Computed values

MgAl (P4/mmm)
functional: r²SCAN+rVV10
shear modulus: 38 GPa
Young's modulus: 94 GPa

MgNiIn4 (Cmcm)
functional: r²SCAN+rVV10
shear modulus: 23 GPa
Young's modulus: 62 GPa

HfTa2P (I-4)
functional: DFT (r2SCAN)
shear modulus: 91 GPa
Young's modulus: 238 GPa

Ba3MgSb2O9 (P63/mmc)
functional: DFT (r2SCAN)
shear modulus: 58 GPa
Young's modulus: 147 GPa